Relaxed structures from a DFT study of interstitial H near the interface of ZrO2/SiO2 on Si(001)

They can include metastable forms and reference structures, such as a clean host or a free molecule. Learned potentials proposed many of the starting structures, and made any amorphous part.

A periodic cell (H9O260Si244Zr66, net moment 1 μB), relaxed in HSE06:
579
Lattice="10.8885 10.8885 0 -10.8885 10.8885 0 1.0815 -0.3679 38.1182" pbc="T T T"
O -8.035 13.619 0.176
O 2.862 13.627 0.218
O -2.569 19.001 0.223
O -2.574 8.107 0.256
Si -1.426 9.254 0.315
Si -6.851 14.735 0.302
Si 4.034 14.755 0.342
Si -1.442 20.17 0.279
Si 1.596 1.731 0.434
Si 1.998 7.038 0.406
Si 1.993 17.961 0.399
Si -3.697 6.971 0.539
Si -6.781 9.394 0.461
Si 4.084 9.387 0.455
Si 1.589 12.651 0.496
Si -3.705 17.879 0.512
Si -1.723 3.567 0.63
Si -3.375 12.687 0.593
Si 7.488 12.674 0.562
Si -1.709 14.471 0.662
Si 0.243 8.136 1.588
Si -8.062 10.949 1.647
Si 0.233 19.056 1.568
Si 3.031 5.453 1.743
Si -2.408 10.908 1.744
Si 2.816 10.945 1.657
Si 8.464 10.912 1.732
Si -5.214 13.666 1.679
Si 5.675 13.664 1.685
Si 3.012 16.367 1.749
Si -2.583 5.377 1.828
Si -5.258 8.198 1.787
Si 5.624 8.204 1.777
Si -2.595 16.288 1.82
Si 0.094 2.76 1.868
Si 0.092 13.673 1.926
Si -1.107 6.785 3.027
Si -9.366 9.543 3.022
Si 1.522 9.532 3.034
Si -6.617 12.271 3.003
Si 4.268 12.269 3.007
Si -1.112 17.695 3.015
Si 1.555 4.154 3.086
Si -3.855 9.576 3.079
Si 7.025 9.58 3.075
Si 1.558 15.068 3.116
Si -1.114 1.295 3.207
Si -3.964 4.101 3.186
Si -6.556 6.809 3.159
Si 4.337 6.801 3.152
Si -1.114 12.182 3.232
Si -3.971 15.001 3.18
Si -7.984 8.201 4.413
Si -2.485 8.163 4.398
Si 2.91 8.191 4.414
Si -5.261 10.921 4.411
Si 5.625 10.922 4.416
Si -7.964 13.629 4.399
Si 2.929 13.635 4.408
Si -2.489 19.062 4.395
Si -2.539 2.708 4.464
Si 0.213 5.484 4.466
Si -10.639 10.843 4.515
Si 0.252 10.836 4.528
Si -2.549 13.604 4.465
Si 0.202 16.398 4.472
Si -5.25 5.466 4.558
Si 5.638 5.469 4.561
Si -1.156 4.09 5.8
Si 4.246 4.083 5.826
Si -3.835 6.834 5.827
Si 1.565 6.843 5.805
Si 7.054 6.839 5.826
Si -6.607 9.549 5.786
Si -1.155 9.494 5.824
Si 4.284 9.545 5.788
Si -9.287 12.263 5.809
Si -3.913 12.258 5.807
Si 1.605 12.263 5.813
Si 6.982 12.256 5.809
Si -1.161 14.987 5.797
Si 4.253 14.973 5.833
Si 1.563 17.747 5.81
Si -1.154 20.393 5.819
Si -2.53 10.888 7.136
Si 8.365 10.892 7.141
Si 0.214 2.73 7.159
Si -2.496 5.451 7.189
Si 2.908 5.474 7.161
Si -5.23 8.194 7.159
Si 0.206 8.156 7.192
Si 5.661 8.194 7.163
Si -7.941 10.911 7.184
Si 2.951 10.909 7.186
Si -5.259 13.621 7.164
Si 0.211 13.622 7.153
Si 5.641 13.622 7.171
Si -2.499 16.342 7.189
Si 2.91 16.37 7.158
Si 0.205 19.059 7.194
Si -1.171 1.368 8.505
Si -3.885 4.087 8.528
Si 1.56 4.116 8.517
Si -6.593 6.816 8.517
Si 4.294 6.811 8.515
Si -9.317 9.538 8.528
Si -3.864 9.55 8.524
Si 1.572 9.528 8.522
Si 7.032 9.549 8.524
Si -6.578 12.269 8.55
Si -1.174 12.252 8.494
Si 4.317 12.267 8.55
Si -3.894 14.973 8.518
Si 1.561 15.01 8.508
Si -1.144 6.807 8.564
Si -1.144 17.701 8.559
Si 0.168 10.869 9.846
Si -2.534 2.717 9.889
Si 2.953 2.786 9.864
Si 0.213 5.443 9.915
Si 5.647 5.447 9.885
Si -5.236 5.454 9.889
Si -7.933 8.189 9.887
Si -2.523 8.181 9.9
Si 2.954 8.181 9.885
Si 8.37 8.181 9.903
Si -5.197 10.913 9.895
Si 5.703 10.912 9.894
Si 11.059 10.877 9.86
Si -2.546 13.596 9.872
Si 2.956 13.681 9.854
Si 0.213 16.337 9.905
Si 1.563 1.386 11.106
Si 1.565 12.271 11.08
Si -1.197 4.095 11.237
Si -3.897 6.825 11.25
Si 1.589 6.82 11.248
Si 6.993 6.815 11.239
Si -6.53 9.538 11.234
Si 4.37 9.527 11.22
Si -1.205 14.976 11.203
Si 1.589 17.715 11.24
Si 4.318 4.105 11.295
Si -1.183 9.541 11.284
Si 9.709 9.542 11.291
Si -3.863 12.246 11.311
Si 7.032 12.251 11.314
Si 4.318 14.999 11.292
Si -7.921 10.979 12.435
Si 2.985 10.985 12.399
Si 0.167 13.542 12.431
Si 0.182 2.662 12.473
Si -2.541 5.485 12.613
Si 2.972 5.513 12.636
Si 0.22 8.179 12.599
Si -2.545 16.349 12.589
Si 2.97 16.412 12.628
Si 0.223 19.064 12.603
Si -5.198 8.185 12.673
Si 5.695 8.169 12.663
Si -2.558 10.847 12.722
Si 8.336 10.853 12.725
Si -5.21 13.618 12.683
Si 5.681 13.627 12.68
Si 1.69 9.612 13.727
Si 1.521 14.931 13.698
Si 1.541 4.05 13.752
Si -9.22 9.606 13.773
Si -1.097 12.214 13.934
Si 4.283 12.206 13.943
Si -1.157 17.701 13.947
Si -3.873 4.135 14.045
Si -1.15 6.841 13.982
Si -6.61 12.21 13.96
Si 9.79 12.214 13.958
Si -3.861 15.005 14.042
Si -6.631 6.923 14.084
Si 4.277 6.895 14.082
Si -3.872 9.482 14.197
Si 7.014 9.477 14.177
Si 2.626 2.522 15.116
Si 0.05 5.192 15.103
Si 0.578 11.076 15.141
Si 2.615 13.417 15.059
Si 0.048 16.061 15.075
Si 0.564 0.185 15.196
Si -2.161 2.981 15.204
Si -7.602 8.784 15.245
Si 3.293 8.762 15.195
Si 5.099 10.4 15.242
Si -2.156 13.848 15.213
Si -5.786 10.41 15.256
Si 5.882 5.739 15.365
Si -5.023 5.773 15.352
Si 8.251 7.841 15.492
Si -2.633 7.859 15.549
O 1.564 1.395 15.629
O 1.567 12.288 15.613
O -1.052 4.099 15.687
O -1.041 14.965 15.682
O -3.815 6.771 15.801
O 7.069 6.766 15.801
H 0.816 5.805 16.21
H 0.842 16.682 16.155
O 3.032 14.29 16.367
O 3.042 3.306 16.475
O 0.306 10.211 16.51
O -2.717 13.085 16.545
O 8.169 13.111 16.536
O 2.485 8.608 16.642
H 5.364 10.821 16.646
O 0.334 21.147 16.602
H -5.515 10.837 16.659
O 2.517 19.563 16.719
O 5.217 5.311 16.787
O 5.153 16.298 16.77
O -1.952 18.98 16.972
O -2.007 8.092 17.065
Si 1.291 9.337 17.477
Si 1.31 20.264 17.571
Si 2.593 14.307 17.921
Si 2.586 3.384 18.025
Si 7.886 13.623 18.041
O 6.496 14.447 17.976
O -0.815 16.813 18.016
O 1.081 4.021 18.145
O -0.857 5.945 18.108
Si -2.983 13.562 18.068
O -4.423 14.302 18.057
O 1.085 14.906 18.103
O 0.365 8.25 18.219
Si -5.536 15.466 18.21
Si 5.329 15.541 18.174
Si -1.07 18.398 18.216
O 0.364 19.143 18.245
Si -1.079 7.537 18.293
O 2.656 12.795 18.446
O -1.643 3.496 18.519
O -1.648 14.389 18.501
O 1.978 10.268 18.595
O 3.834 15.088 18.638
O 2.625 1.914 18.667
O 3.844 4.186 18.688
Si -0.377 4.514 18.716
O -8.903 10.266 18.74
Si -0.372 15.396 18.673
O -3.209 12.313 19.042
O 7.527 12.391 18.988
O 5.983 5.501 19.383
O -4.971 5.575 19.37
Si 2.079 11.654 19.402
Si -8.831 11.634 19.608
O -1.836 18.61 19.651
O -1.728 7.842 19.78
O 6.69 10.08 19.93
O 0.592 12.154 19.856
O 0.552 1.202 20.016
O -4.127 10.068 20.077
O -0.179 4.712 20.297
Si 7.528 11.429 20.268
O -0.182 15.593 20.257
Si -3.221 11.401 20.362
O 9.1 11.125 20.557
O -1.642 11.068 20.654
O 3.009 11.481 20.701
Si -4.53 5.193 20.884
O -7.954 11.456 20.95
Si -4.518 16.025 20.916
Si -0.338 11.88 21.13
Si -0.523 0.994 21.176
O -3.081 4.553 21.154
O 4.133 8.112 21.233
Zr 5.986 8.758 21.204
O -3.071 15.369 21.198
Si -1.648 18.838 21.251
Si -1.654 8.021 21.398
Zr -4.896 8.81 21.375
O -5.631 15.012 21.547
O 5.278 15.026 21.514
O 6.346 6.591 21.636
O -4.552 6.652 21.604
O 6.983 12.103 21.629
O -0.474 19.8 21.623
O 3.172 5.705 21.663
O -3.741 12.093 21.717
O 3.289 16.671 21.762
Zr -1.193 4.43 21.899
Zr -1.165 15.308 21.882
O -0.874 2.387 21.982
O -6.743 8.256 22.007
O 7.879 8.485 22.018
O -0.582 8.992 22
O -0.751 13.232 21.985
O 1.687 7.848 22.142
O -3.058 8.544 22.133
O -1.501 17.431 22.114
O -1.551 6.577 22.181
Si 3.153 7.242 22.176
O 2.812 14.071 22.153
O 2.833 3.131 22.281
Si 3.85 4.375 22.269
O 0.565 11.204 22.318
Si 3.88 15.255 22.255
O 1.556 18.546 22.277
O 10.968 11.126 22.481
Si 3.034 18.079 22.494
O 5.461 10.082 22.595
Zr 2.992 11.95 22.605
O -5.488 10.286 22.661
Zr -7.752 11.913 22.874
O 0.367 4.781 23.224
O 0.402 15.629 23.234
Zr 0.678 20.09 23.214
Zr 0.886 9.248 23.271
Zr -3.325 6.628 23.434
O -8.321 9.943 23.393
Zr -3.277 17.538 23.382
O 2.82 10.085 23.489
Zr 6.565 11.736 23.531
Zr -4.288 11.758 23.603
O 4.68 12.585 23.676
O -5.986 12.834 23.67
O 1.556 1.773 23.82
O 3.644 7.306 23.775
O 3.823 4.632 23.918
O 1.68 12.737 23.9
O 3.869 15.427 23.918
O -2.054 4.879 24.04
O -4.441 5.002 23.956
O -2.019 15.746 24.004
O -4.405 15.941 23.977
Zr -0.507 1.495 24.109
Zr -0.376 12.456 24.075
O -2.42 12.872 24.11
O 8.371 12.904 24.068
Zr 1.829 3.796 24.242
O -5.006 7.61 24.178
Zr -6.44 9.205 24.238
O 3.364 18.075 24.155
O 6.028 7.639 24.268
Zr 4.64 9.248 24.337
Zr 1.875 14.731 24.287
Zr -0.464 6.046 24.766
O 0.644 7.848 24.782
O 6.636 10.164 24.802
Zr -0.422 16.897 24.775
O 0.588 18.719 24.778
O -2.15 7.454 24.873
O 10.51 10.566 24.913
O -0.109 10.657 24.858
O -2.081 18.303 24.854
O -4.637 10.171 24.983
Zr 5.022 5.974 25.057
Zr -3.356 14.506 25.132
Zr 5.019 16.811 25.119
O -7.175 11.229 25.167
Zr 7.494 14.517 25.157
O 0.086 3.036 25.367
O 0.132 13.913 25.409
O 1.365 5.453 25.496
O 1.411 16.382 25.524
O 4.387 10.906 25.628
O -4.289 12.591 25.613
O 6.514 12.621 25.558
Zr -6.335 13.113 25.823
Zr 4.494 13.098 25.838
O 2.705 2.996 25.974
O 3.568 8.598 26.014
O 2.704 13.94 26.039
O -7.203 8.794 26.131
O -5.275 14.941 26.064
O 5.548 14.891 26.094
Zr 2.069 7.235 26.233
Zr 2.137 18.224 26.151
O -4.159 6.278 26.445
O 3.71 5.993 26.604
O 6.662 6.391 26.55
O -2.175 9.789 26.61
O -1.038 6.025 26.675
O -1.029 16.865 26.68
O 3.766 16.95 26.655
Zr 8.413 7.468 26.848
Zr -3.969 10.662 26.831
Zr 6.587 10.794 26.777
Zr -2.515 7.598 26.889
O 8.36 9.626 26.901
Zr -0.223 10.397 26.945
O 1.391 0.76 27.002
Zr 10.356 10.33 26.967
Zr -7.9 10.508 27.004
O -2.877 14.663 27.023
O 1.253 20.035 27.006
O -2.922 3.761 27.054
O 1.708 11.585 27.079
O 1.391 9.083 27.159
Zr 3.265 10.254 27.233
O 9.839 12.284 27.164
Zr 0.904 2.686 27.264
O -0.825 12.298 27.257
Zr 1.042 13.529 27.338
O -6.206 11.834 27.458
O 4.645 12.119 27.638
O -4.305 8.877 27.695
O 5.496 9.432 27.718
Zr -4.361 15.821 28.026
Zr -4.353 4.993 28.053
O -0.838 7.952 28.127
O -0.832 18.826 28.099
O 1.77 6.697 28.213
O 1.903 17.782 28.185
O -0.509 3.901 28.316
O -3.605 12.041 28.281
O 7.18 12.076 28.303
O -0.464 14.806 28.331
O 2.264 3.659 28.449
Zr -1.959 13.39 28.537
Zr 8.835 13.355 28.54
O 2.263 14.722 28.479
Zr 3.362 5.356 28.609
O -5.961 14.593 28.601
O -2.773 6.196 28.659
O 4.906 14.772 28.729
Zr 3.416 16.416 28.68
O -2.765 17.026 28.656
Zr -0.837 5.879 28.852
Zr -0.834 16.746 28.886
O 5.143 6.413 28.965
O -5.64 6.521 28.974
O -8.071 9.713 28.991
O 10.592 10.327 29.041
O 3.185 9.303 29.088
O -0.163 10.288 29.057
Zr 0.882 19.431 29.117
Zr 0.921 8.49 29.195
Zr -5.278 12.758 29.34
Zr 5.55 12.908 29.386
Zr -5.079 8.427 29.546
Zr 5.327 8.389 29.479
O 0.922 12.827 29.531
O -3.576 14.342 29.544
O 0.851 1.871 29.553
O 7.292 14.39 29.581
O -5.48 10.555 29.808
O -7.161 12.423 30.047
O 3.663 12.472 30.11
O 5.454 10.751 30.218
O 0.147 7.001 30.309
O 7.091 8.36 30.335
O 0.216 17.868 30.257
Zr 2.309 2.944 30.396
O 9.202 12.74 30.431
O -1.604 12.775 30.415
Zr 2.338 13.952 30.387
O 2.825 5.092 30.492
O 2.869 16.089 30.547
O -3.486 8.256 30.561
Zr -7.307 10.394 30.674
Zr 0.085 11.389 30.751
Zr 10.847 11.379 30.757
O -1.308 4.639 30.942
Zr 3.335 10.464 30.866
H 6.101 10.61 30.929
O -1.333 15.565 30.932
O 0.974 20.301 31.033
O -6.438 8.553 31.076
O 1.12 9.365 31.093
O 4.382 8.574 31.222
O -5.017 13.38 31.416
O 5.818 13.479 31.479
Zr -2.954 14.15 31.549
Zr 7.913 14.188 31.582
O 1.936 0.925 31.78
O 1.078 3.706 31.906
Si 7.61 8.49 31.861
O 1.874 11.831 31.945
O 1.052 14.674 31.873
O 9.121 8.021 32.043
Si -3.163 8.449 32.132
O 3.557 3.441 32.21
Si -0.293 4.522 32.18
Si -0.324 15.461 32.177
O -3.8 4.99 32.289
O 7.38 10.048 32.307
O 3.493 14.369 32.263
O -3.814 15.834 32.251
Zr 0.214 18.846 32.282
O -1.698 7.906 32.397
Zr 0.291 7.915 32.369
O -0.98 10.935 32.42
O 2.401 18.18 32.45
O 2.418 7.238 32.488
O -3.42 9.993 32.513
O 9.833 10.972 32.46
Zr 2.545 5.215 32.651
Si -6.037 13.514 32.681
Si 4.792 13.564 32.737
Zr 2.497 16.157 32.657
O 0.352 5.857 32.804
O 6.574 7.629 32.832
O -2.996 12.624 32.789
O 7.809 12.642 32.8
O 0.288 16.81 32.803
O -7.706 9.896 32.868
O -4.353 7.635 32.959
O 3.127 9.912 33.057
Si -2.432 11.152 33.095
Si 8.346 11.153 33.058
O -6.644 12.052 33.062
O 4.193 12.099 33.144
O 4.762 6.022 33.157
Si 6.41 6.008 33.236
Zr -6.83 8.023 33.159
Zr 4.052 8.025 33.217
Si -8.154 11.42 33.162
O 4.74 16.905 33.163
O -1.102 3.627 33.298
Si -4.505 5.995 33.305
Si 2.695 11.445 33.319
O -1.099 14.557 33.308
O -5.445 14.205 34.034
O 5.396 14.264 34.083
O 0.191 19.65 34.095
O 0.295 8.717 34.174
O 1.914 0.819 34.488
O 2.443 5.22 34.607
O 1.871 11.738 34.632
O 2.407 16.178 34.611
O -3.718 5.871 34.728
O 7.186 5.912 34.668
O 8.126 10.934 34.671
O -2.571 11.003 34.723
Si -0.903 3.432 34.946
Si -0.909 14.396 34.961
O 3.406 18.577 35.018
O 3.396 7.627 35.069
O 0.627 2.902 35.307
O 0.613 13.867 35.346
O 8.819 13.33 35.42
O -1.669 18.4 35.441
O 3.498 2.536 35.53
O -1.306 4.879 35.534
O -1.634 7.448 35.472
O -2.092 13.441 35.463
O -1.288 15.854 35.529
Si -0.183 19.079 35.55
Si 1.964 1.965 35.643
Si -0.143 8.119 35.599
O 3.463 13.491 35.594
Si -5.763 13.68 35.558
Si 5.093 13.728 35.604
Si 2.422 17.424 35.637
Si -2.427 6.056 35.703
Si 2.432 6.451 35.658
Si 7.779 12.118 35.726
Si -3.049 12.158 35.745
O -4.665 12.463 35.694
O 6.18 12.501 35.718
Si 1.93 12.929 35.729
Si -2.441 16.999 35.675
O 0.917 6.952 35.942
O 0.918 17.956 35.904
O -0.079 9.196 36.839
O -5.442 14.669 36.818
O -0.126 20.148 36.803
O 5.436 14.708 36.862
O 1.884 1.254 37.097
O 2.852 5.879 37.121
O 2.831 16.84 37.097
O -3.051 6.009 37.2
O -2.716 11.7 37.249
O 8.13 11.661 37.229
O 1.838 12.228 37.183
O -3.08 16.941 37.167
H -0.155 3.638 37.426
H -5.047 9.598 37.371
H 5.808 9.59 37.36
H -0.138 14.532 37.457
O -6.783 7.898 38.102
O 4.089 7.881 38.104
